| crystal | symmetry | case | theory | remark | result | experimental value |
|---|---|---|---|---|---|---|
| A15 tungsten(111) | - | 5.5 Å thick film | DFT-r2SCAN | - | density of states within about 0.2 eV of the Fermi level 0.998 states/eV per atom | - |
| silver indium telluride(11-20) | R3m | 9.3 Å thick film | DFT-PBEsol | - | ionization potential 5.00 eV | - |
| InVSe4 | P2/m | - | DFT-PBEsol | - | density of states within about 0.2 eV of the Fermi level 0.552 states/eV per atom; spin polarisation near the Fermi level 22.04 %; largest spin moment on one atom 0.415 μB | - |
| FeGe2 | I4/mcm | (101) surface, 7.5 Å film | DFT-PBEsol | not the ground state | mean distance to the nearest neighbour 2.416 Å; distance between the film's outermost nuclei 6.149 Å; shortest distance between two atoms 2.393 Å | - |
| HfTiGe2Si2 | F222 | Zr substituting for Ti, 1 in 6 | DFT-PBEsol | - | density of states within about 0.4 eV of the Fermi level 0.349 states/eV per atom | - |
| zinc silicate phase II | - | - | DFT (LDA) | - | theoretical widest gap near the Fermi level 2.758 eV; theoretical gap between filled and empty levels 2.758 eV | Zn2SiO4 (willemite, R-3): band gap 5.4 eV |
| zirconium diphosphide(010) | Pnma | 7.0 Å thick film | DFT-PBE | - | work function 4.46 eV | - |
| wurtzite magnesium telluride(10-10) | - | 4.0 Å thick film | PBE+D3(BJ) | - | surface energy 0.44 J/m2 | - |
| silica | - | film, in (100) orientation,, film thickness ~8 Å | DFT-PBEsol | - | theoretical band gap 5.42 eV | - |
| WMoTe4 | Pm | - | PBE+D3(BJ) | - | formation energy -0.18 eV/atom | - |
| HgZn₃Te₃Se | Cm | - | Stillinger-Weber (force field) | - | volume 28.2 Å³/atom | - |
| Ag₂CuAl₃ | P3m1 | Zn at the Al position (next to 3 Ag and 9 Al), substitution level 1/12 | DFT-PBE | - | density of states within about 0.4 eV of the Fermi level 0.310 states/eV per atom | - |